DFT results

| Crystal | Space group | System | Method | Result |
|---|---|---|---|---|
| RhPt3Sb8 | No. 10 | (1 1 0) slab | r2SCAN+rVV10 | work function 5.0 eV |
| Hf | Im-3m | (211) surface | r2SCAN meta-GGA | surface energy 1.5 J/m² |
| Cu4HfSe4 | No. 121 | - | r2SCAN meta-GGA | net magnetic moment 0.0 μB per atom |
| hexagonal perovskite Ba5Nb4O15 | - | - | r2SCAN+rVV10 | net magnetic moment 0.0 μB per atom |